Computed values

fluorine-on-oxygen substitutional defect in amorphous indium-gallium-zinc oxide (In:Ga:Zn molar ratio of 2:1:3), +1 charge state, F as fluoride coordinated to two In atoms at 2.08 and 2.22 Å by r2SCAN (remark: a learned potential made the glass) => ω<sub>max</sub> of the defect (harmonic, host fixed) 447 cm⁻¹, atoms-in-molecules (AIM) charge on that fluorine atom -0.79 e